* L21-TiNi$_2$Al: r2SCAN meta-GGA formation energy per atom -0.6 eV/atom
* ordered Hf$_{0.5}$Ti$_{0.5}$C (P4/mmm): r2SCAN meta-GGA formation energy per atom -1.0 eV/atom
* fluorite-type PtSn$_2$: DFT (PBEsol) formation energy per atom -0.5 eV/atom
* B1 Ta2 (P-3m1): DFT (PBEsol) formation energy per atom -0.4 eV/atom
* α-LiMgP: PET-OMAD-S (machine-learned potential) formation energy per atom -0.8 eV/atom
* N2 Ti2 W1 Zr1 (Amm2): PET-OMAD-S (machine-learned potential) formation energy per atom -1.2 eV/atom
* ordered In$_{0.5}$Al$_{0.5}$Sb (R3m): PET-OMAD-S (machine-learned potential) formation energy per atom -0.1 eV/atom
* C3 Si2 W1 (P3m1): r2SCAN meta-GGA formation energy per atom 0.1 eV/atom